Calculated properties

r²SCAN predicts that a neutral F vacancy in Cs2SiF6 in Fm-3m (36-atom cell) has a theoretical largest gap near E<sub>F</sub> of 5.004 eV and a theoretical occupied-unoccupied gap of 2.121 eV.